DFT-r2SCAN gives Pd4NiAgSn2 [P4/nmm, tetragonal] (at the lattice parameters of Pd4AgAuSn2) an average distance from each atom to its closest neighbor of 2.772 Å and an avg. NN distance at the Ni site (8 neighbors) of 2.738 Å. mBEEF predicts that AlAsSiS [P3m1] (remark: doubtful: it includes the strain energy of another functional's geometry) has an enthalpy of formation of -0.59 eV per atom. PET-OMat-S (machine-learned potential) predicts that Nb2Rh3 [I4/mmm, tetragonal] has a lowest optical phonon frequency at Γ (imaginary shown as negative) of 93.59 cm⁻¹. DFT-PBEsol predicts that PtTi4Al5 [P4/m] (+2.4% uniaxial strain along [001]) has a near-Fermi-level density of states (DOS, window half-width ≈ 0.2 eV) of 0.599 states/eV per atom, a strain-induced change in total energy of 1.698 meV atom⁻¹ and a σ (uniaxial, tension positive) of 1.472 GPa. vdW-DF3-opt1 gives NbSi5CGe5 [P3m1, trigonal] (remark: doubtful: it includes the strain energy of another functional's geometry) an enthalpy of formation of 0.35 eV per atom. r2SCAN+D3(BJ) predicts that Hf5Se9Te [P3m1, trigonal] (-2% biaxial strain parallel to (0001)) has a calculated E_gap of 0.00 eV. DFT-PBEsol predicts that PdNi2Al [P4/mmm, tetragonal] (remark: without LO-TO splitting) has a highest optical phonon frequency at Γ of 310 cm⁻¹. rVV10 predicts that C14H10Br4FeS9 [P-1, triclinic] has a lowest optical phonon frequency at Γ (imaginary shown as negative) of 13.94 cm⁻¹. PET-OMat-S (machine-learned potential) predicts that CaMgGe [P-62m, hexagonal] has an elastic constant C44 of 41.54 GPa, a Voigt-Reuss-Hill Poisson ratio ν_VRH of 0.174, a longitudinal wave velocity of the polycrystalline aggregate of 5.470 km s⁻¹, a transverse sound velocity vt of the polycrystalline aggregate of 3.437 km s⁻¹ and a Debye characteristic temperature from elastic data of 394.1 K. PBE0 predicts that ScAgCu2F8 [I-4, tetragonal] has a net spin moment of 0.17 μ_B/atom. DFT-PBEsol predicts that CdTiN2 [I-42d, tetragonal] has an electron effective mass m* of 0.66 m_0. mTASK gives KScTe2 [P63/mmc] an electron effective mass m* of 0.70 m_0. DFT-r2SCAN predicts that Zr2MoSb [P4/mmm, tetragonal] has a near-Fermi-level density of states (DOS, window half-width ≈ 0.2 eV) of 0.619 states/eV per atom and an avg. Fermi velocity vF of 4.368 10⁵ m/s. DFT-r2SCAN predicts that Mg3AsCl3 [Pm, monoclinic] has an atomic volume of 28.5 A^3/atom. DFT-r2SCAN predicts that AgTlS2 [Amm2, orthorhombic] has an atomic volume of 25.8 A^3/atom. DFT-PBEsol gives BaAgPb6 [P4/mmm] an incompressibility of 41 GPa.